Calculated properties

Formula & Space group & Case & Method & Remark & Defect formation energy [eV] \\
\hline
Mg3IrCu2 & P-3m1 & neutral Ir vacancy, 48-atom cell, from the pure elements & mBEEF & doubtful: it includes the strain energy of another functional's geometry & 0.84 \\
InTe & - & neutral In vacancy in a sheet, 36-atom cell, In-rich & LDA & doubtful: it includes the strain energy of another functional's geometry & 1.55 \\
Mo-Ag compound Mo$_{7}$Ag & C2/m & neutral molybdenum-on-silver antisite ($\mathrm{Mo_{Ag}}$), silver-rich, 32 atoms/cell & r2SCAN+rVV10 & - & -2.46 \\
Ni-Ag-Al compound NiAgAl$_{3}$ & P3m1 & neutral silver-on-nickel antisite ($\mathrm{Ag_{Ni}}$), 45-site supercell, all Δμ = 0 relative to the elemental phases & PBEsol & - & 1.69 \\